Computed values

When a neutral Pd-on-Lu antisite in LuPdIn (space group P31m) (27-atom cell) is calculated with r2SCAN+SOC, the density of states within about 0.4 eV of the Fermi level is 0.534 states/eV per atom. We ran DFT (r2SCAN) on InGaTe$_2$ (space group R-3m, no. 166) and found that its density of states within about 0.4 eV of the Fermi level is 0.403 states/eV per atom. We ran DFT (LDA) on Sb at the Se position (site 1 of 4) in NbWMo$_2$Se$_8$ (space group Pmm2, no. 25) (1 in 16) and found that its density of states within about 0.4 eV of the Fermi level is 0.301 states/eV per atom. We ran PBE+D3 on a neutral missing Si atom (site 7 of 7) in Si$_7$C$_3$ (space group Cm, no. 8) (30-atom cell) and found that its density of states within about 0.4 eV of the Fermi level is 0.180 states/eV per atom. We ran DFT (PBE) on HfTa$_2$Nb$_3$N$_6$ (space group Cm, no. 8) and found that its density of states within about 0.4 eV of the Fermi level is 0.310 states/eV per atom. We ran DFT (PBE) on Mg substituting for Mn in Cu2Sb-type MnAlGe (space group P4/nmm) (25% Mg) and found that its density of states within about 0.4 eV of the Fermi level is 0.488 states/eV per atom, its spin polarisation near the Fermi level is -17.96 %, its net spin moment of the cell is 5.827 μB and its largest spin moment on one atom is 2.138 μB. When a neutral interstitial H atom in MoVS$_2$Se$_2$ (space group P3m1, no. 156) (24-atom cell) is calculated with DFT (LDA), the density of states within about 0.4 eV of the Fermi level is 0.303 states/eV per atom, the net spin moment of the cell is 0.004 μB and the largest spin moment on one atom is 0.002 μB. We ran DFT (PBE) on a neutral missing P atom (site 2 of 2) in TiP (titanium monophosphide) (space group P6$_3$/mmc, no. 194) (32-atom cell) and found that its density of states within about 0.4 eV of the Fermi level is 0.542 states/eV per atom. We ran DFT (PBEsol) on NiCuSi (space group F-43m, no. 216) and found that its density of states within about 0.4 eV of the Fermi level is 0.473 states/eV per atom. When PtPdNi2Si3Ge (space group Pm) is calculated with DFT (PBE), the density of states within about 0.4 eV of the Fermi level is 0.309 states/eV per atom. When WRe (space group Cmmm) is calculated with DFT (PBE), the density of states within about 0.4 eV of the Fermi level is 0.816 states/eV per atom. We ran SCAN on ZrTaAlC (space group P-6m2, no. 187) and found that its density of states within about 0.4 eV of the Fermi level is 0.331 states/eV per atom.